{"formula": "Sr2ZnSb2", "sg": "Cmc21", "xc": "PBEsol", "average volume per atom [Å3/atom]": 31.2}